DFT results

Crystal	Case	Method	Remark	Result
glassy GeO₂	one H2 molecule, guest stationary in the most stable position of one cell, its centre 3.01 Å from the nearest atom of the empty glass, nearest guest–host pair H–O at 2.75 Å	r2SCAN+rVV10	a learned potential made the glass	net charge of the molecule from Bader analysis 0.00 e; molecular bond distance d_mol 0.748 Å; maximum atomic displacement of the glass 0.03 Å; strain energy E_strain of the host glass 0.00 eV
methyl-terminated OSG (SiCOH) with Me/Si = 1.0 (Si₂₂C₂₂O₃₃H₆₆ cell)	one Cl2 molecule, transition state at a single cell's bottleneck: centre to nearest atom of the empty glass 2.22 Å, shortest guest–glass separation Cl···H 2.73 Å	r2SCAN+rVV10	the glass is a bond-switching model; for the intact gas, which may also react with the glass; what the saddle joins is unconfirmed; the barrier is only a lower bound for its path; a lower path may be missing	net charge of the molecule from Bader analysis 0.00 e; molecular bond distance d_mol 1.981 Å; maximum atomic displacement of the glass 2.18 Å; strain energy E_strain of the host glass 0.50 eV
glassy Y₂O₃	one H2 molecule, at one cell's bottleneck, in a ring of 3 Y and 3 O atoms, centred 1.81 Å from the nearest atom of the undisturbed glass, closest contact H to Y 2.10 Å, at the transition state	r2SCAN+rVV10	a learned potential made the glass; for the intact gas, which may also react with the glass	net charge of the molecule from Bader analysis -0.04 e; molecular bond distance d_mol 0.757 Å; maximum atomic displacement of the glass 0.28 Å; strain energy E_strain of the host glass 0.45 eV
glassy Nb₂O₅	one H2O molecule, transition state at a single cell's bottleneck: centre to nearest atom of the empty glass 1.68 Å, shortest guest–glass separation H···O 1.69 Å	r2SCAN+rVV10	a learned potential made the glass; bonds of the glass change; for the intact gas, which may also react with the glass; what the saddle joins is unconfirmed; the barrier is only a lower bound for its path; one of the path's saddles is unconfirmed, so the barrier may be too low; a lower path may be missing	net charge of the molecule from Bader analysis 0.04 e; maximum intramolecular bond length d_max 0.991 Å; maximum atomic displacement of the glass 0.88 Å; strain energy E_strain of the host glass 1.28 eV; ΔE_strain remaining in the host after gas removal 0.14 eV
glassy Zr₂Al₂O₇	one H2 molecule, guest stationary in the most stable position of one cell, its centre 1.21 Å from the nearest atom of the empty glass, nearest guest–host pair H–Al at 2.09 Å	r2SCAN+rVV10	a learned potential made the glass; bonds of the glass change; for the intact gas, which may also react with the glass	net charge of the molecule from Bader analysis -0.03 e; molecular bond distance d_mol 0.754 Å; maximum atomic displacement of the glass 1.67 Å; strain energy E_strain of the host glass 0.39 eV; ΔE_strain remaining in the host after gas removal 0.28 eV
amorphous MgAl2O4	one N2 molecule, at one cell's bottleneck, in a ring of 3 Al, 3 Mg and 6 O atoms, centred 1.55 Å from the nearest atom of the undisturbed glass, closest contact N to Mg 2.11 Å, at the transition state	r2SCAN+rVV10	a learned potential made the glass; bonds of the glass change; a lower path may be missing	net charge of the molecule from Bader analysis -0.24 e; molecular bond distance d_mol 1.126 Å; maximum atomic displacement of the glass 1.32 Å; strain energy E_strain of the host glass 2.26 eV; ΔE_strain remaining in the host after gas removal 0.23 eV
glassy Na₂Si₂O₅	one H2O molecule, at one cell's bottleneck, in a ring of 4 Na, 2 Si and 6 O atoms, centred 1.94 Å from the nearest atom of the undisturbed glass, closest contact H to O 1.48 Å, at the transition state	r2SCAN+rVV10	a learned potential made the glass; bonds of the glass change; for the intact gas, which may also react with the glass; one of the path's saddles is unconfirmed, so the barrier may be too low; a lower path may be missing	net charge of the molecule from Bader analysis -0.08 e; maximum intramolecular bond length d_max 1.027 Å; maximum atomic displacement of the glass 0.75 Å; strain energy E_strain of the host glass 0.75 eV
glassy As₂Se₃	one HF molecule, guest stationary in the most stable position of one cell, its centre 3.04 Å from the nearest atom of the empty glass, nearest guest–host pair H–Se at 2.23 Å	r2SCAN+rVV10	a learned potential made the glass	net charge of the molecule from Bader analysis -0.10 e; molecular bond distance d_mol 0.962 Å; maximum atomic displacement of the glass 0.15 Å; strain energy E_strain of the host glass 0.03 eV